FePtCuNi2 [Pm] by EAM (force field) → G_VRH 51.51 GPa, Young's modulus E in the Hill approximation 139.1 GPa, highest zone-center phonon frequency of the computed cell 288.4 cm⁻¹, ΔE_mix vs. R3m FePtNi3 and R3m FePtCu3 7.968 meV per atom, Poisson's ratio (Hill) 0.351, polycrystalline P-wave velocity 4.304 km/s
Nb2Rh [I4/mcm] by PET-MAD-S 1.6 (machine-learned potential) → G_VRH 51.14 GPa, Young's modulus E in the Hill approximation 141.0 GPa, elastic stiffness constant C11 256.3 GPa, elastic stiffness constant C12 148.2 GPa, elastic stiffness constant C13 157.9 GPa, elastic stiffness constant C33 302.4 GPa
Cu4CoSn2S7 [C2] by PBEsol (remark: not the ground state) → G_VRH 29.31 GPa, Young's modulus E in the Hill approximation 78.51 GPa, highest zone-center phonon frequency of the computed cell 341.8 cm⁻¹, max. atomic spin moment ms 1.902 μB, Poisson's ratio (Hill) 0.339, polycrystalline P-wave velocity 4.995 km/s
ordered Hf0.4Zr0.2Ti0.4S2 [C2/m] by SevenNet-0+D3(BJ) (machine-learned potential) → G_VRH 26.16 GPa, Young's modulus E in the Hill approximation 65.99 GPa, Poisson's ratio (Hill) 0.261
BaSrSi [Pnma] by BLYP → G_VRH 13.43 GPa, Young's modulus E in the Hill approximation 34.14 GPa, Poisson's ratio (Hill) 0.271, polycrystalline P-wave velocity 3.410 km/s, transverse wave speed cT in a polycrystalline solid 1.910 km/s, θD from elastic constants 188.2 K
MgCdZnSe3 [P63mc] by MACE-MPA-0 (machine-learned potential) → G_VRH 17.55 GPa, Young's modulus E in the Hill approximation 46.67 GPa, elastic stiffness constant C11 69.94 GPa, elastic stiffness constant C12 36.78 GPa, elastic stiffness constant C13 28.12 GPa, elastic stiffness constant C33 85.04 GPa
Sc3AlO6 [Cmc21] by PBEsol → G_VRH 75.03 GPa, Young's modulus E in the Hill approximation 196.7 GPa, Poisson's ratio (Hill) 0.311
Ca2LaInSe3S [Pm] by PBEsol → G_VRH 23.17 GPa, Young's modulus E in the Hill approximation 59.83 GPa, highest zone-center phonon frequency of the computed cell 222.1 cm⁻¹, ΔE_mix vs. P2/m Ca2LaInSe4 and P2/m Ca2LaInS4 1.374 meV per atom, Poisson's ratio (Hill) 0.291, polycrystalline P-wave velocity 4.089 km/s
Sb3As5Se12 [Pm] by PET-OMat-S+D3(BJ) (machine-learned potential) → G_VRH 10.31 GPa, Young's modulus E in the Hill approximation 27.47 GPa, highest zone-center phonon frequency of the computed cell 251.4 cm⁻¹, ΔE_mix vs. Pnma Sb2Se3 and Pnma As2Se3 12.01 meV per atom, Poisson's ratio (Hill) 0.333
GaBP2 [P3m1] by PBEsol → G_VRH 72.48 GPa, Young's modulus E in the Hill approximation 178.2 GPa, elastic stiffness constant C11 196.7 GPa, elastic stiffness constant C12 66.00 GPa, elastic stiffness constant C13 41.46 GPa, elastic stiffness constant C33 306.7 GPa
MnPd4Cu4 [I4/mmm] by MACE-MPA-0 (machine-learned potential) → G_VRH 57.93 GPa, Young's modulus E in the Hill approximation 153.4 GPa, elastic stiffness constant C11 249.8 GPa, elastic stiffness constant C12 69.08 GPa, elastic stiffness constant C13 121.5 GPa, elastic stiffness constant C33 184.4 GPa
LiCdInTeSe2 [P1] by HSE06 → G_VRH 14.63 GPa, Young's modulus E in the Hill approximation 38.29 GPa, ΔE_mix vs. Cm LiCdInSe3 and Cm LiCdInTe3 1.461 meV per atom, Poisson's ratio (Hill) 0.309, polycrystalline P-wave velocity 3.278 km/s, transverse wave speed cT in a polycrystalline solid 1.724 km/s